Computed values

A free-standing 0.63 nm thick (110) film of PtAl2 in Fm-3m (3 atomic layers, 300 K, current along [001]) was studied in RPBE on rescaled r2SCAN geometries (remark: not checked against measurements), where its ballistic conductance per width (Fermi level shifted by -0.2 eV) equals 5.38 G₀/nm, its ballistic conductance per width (Fermi level shifted by -0.1 eV) equals 6.53 G₀/nm, its ballistic conductance per width (Fermi level shifted by +0.1 eV) equals 6.40 G₀/nm and its ballistic conductance per width (Fermi level shifted by +0.2 eV) equals 5.51 G₀/nm.
Within r2SCAN, an O atom (bonded to 4 Zn; 3.20 Å from the defect) at an O vacancy (charge 0; the missing O was bonded to 2 Ga and 1 Zn; nearest metals Ga at 1.6 Å, Zn at 1.7 Å, Ga at 2.8 Å, Zn at 3.0 Å and Ga at 3.2 Å) in amorphous Ga-Zn oxide (Ga:Zn = 1:1) (remark: such values missed their lab check; a learned potential made the glass) is found to have a quadrupole coupling C_Q of ¹⁷O of -3.89 MHz and a field-gradient asymmetry η of 0.64.
The Ga_Al-C_Al associate in corundum (aluminum oxide) (charge +2, spin 1/2, about C1 symmetry, nucleus: O with 4 Al at 1.88 to 2.04 Å, 2.43 Å from the atom with the most spin) was studied in HSE06, where its net p spin on the atom (in its PAW sphere) equals 0.146 electrons.
The band of the umbrella of CH3 bonded to Si (3 modes per cell) at the reacting site after the step SiMe3(NMe2) → SiMe3* + NMe2* on InAs(110) (bare) (1.6 nm² cell) was studied in PBEsol (remark: the product may have lower forms), where its harmonic wavenumber (intensity-weighted mean) equals 1185 cm-1.
Within r2SCAN+rVV10, the removal of one surface atom as GeF2(g) on Ge(100) 2×1 with both atoms of every dimer bearing one Cl, and F in place of 6.3 Cl per nm² (1.28 nm² cell) (remark: not checked against measurements; an upper bound) is found to have a removal energy (at the easiest site found, with any ligands taken from the surface) of 2.93 eV.
P on Se's site in zinc-blende ZnSe in F-43m (charge -1, no free-carrier scattering) was studied in r2SCAN + T-matrix and Boltzmann transport (remark: this method missed its lab check on dopants that give free carriers; the defect's scattering is probably a little low), where its threshold defect concentration (lowering the lattice thermal conductivity at 300 K by 10%) equals 8.6e+19 cm⁻³.
Within HSE06, the Hᵢ-In_Hf associate in monoclinic hafnia (charge -1, spin 1/2, about C1 symmetry, nucleus: In with 7 O at 2.09 to 2.37 Å, part of the defect, 4.22 Å from the atom with the most spin) (remark: this charge is never the stable one; the isotropic part lacks core polarization) is found to have an isotropic ¹¹⁵In hyperfine coupling a of 5.44 MHz and an axial ¹¹⁵In hyperfine coupling b (A∥ = a + 2b) of 0.18 MHz.
The P_Si-La_Hf associate in tetragonal hafnium orthosilicate in I4₁/amd, #141 (charge +1, spin 1/2, about C2v symmetry, nucleus: Hf with 8 O at 2.08 to 2.34 Å, 2.15 Å from the atom with the most spin, mean of 2 alike) was studied in HSE06, where its net spin on the atom (in its Voronoi cell) equals -0.010 electrons, its net s spin on the atom (in its PAW sphere) equals -0.001 electrons, its net p spin on the atom (in its PAW sphere) equals 0.001 electrons and its net d spin on the atom (in its PAW sphere) equals -0.012 electrons.